additional Y atom in organosilicate glass (SiCOH) containing one CH3 group for every three Si, charge 0, mean over cells' lowest sites
functional: r2SCAN
remark: this method missed its lab check; the glass is a bond-switching model
separation of the yttrium atom from its closest neighbor: 2.07 Å